DFT results

DFT-HSE06 predicts that a divacancy (V2) in c-elemental silicon (charge -1, spin 1/2, about Cs symmetry, nucleus: Si with 4 Si at 2.35 to 2.37 Å, 8.86 Å from the atom with the most spin, mean of 2 alike) (remark: the ground state is unsure; may not be the lowest state of this charge; may be spin-contaminated; not the lowest state that a search found; the isotropic part lacks core polarization) has an isotropic ²⁹Si hyperfine coupling a of 26.0 MHz and an axial ²⁹Si hyperfine coupling b (A∥ = a + 2b) of 3.93 MHz.